Computed values

amorphous form of InGaZnO$_{4}$, In atom (with a share of the trapped electrons; neighbours O at 2.08, 2.19, 2.27 and 2.47 Å; nearest metal In at 2.82 Å; 1.87 Å from the defect) at an O vacancy (charge 0; the missing O was bonded to 3 In and 1 Ga; nearest metals In at 1.9 Å, In at 2.0 Å, In at 2.5 Å, Ga at 2.5 Å and Ga at 2.9 Å) / HSE06 ΔSCF on r2SCAN geometries (remark: not checked against measurements; a learned potential made the glass) / In 3d core-level binding energy shift relative to the In average in the defect-free film -0.49 eV